First-principles data

According to r2SCAN, Mg4Cu15Ag5CdZn15 in R-3m, rhombohedral has a formation energy of -0.04 eV atom⁻¹.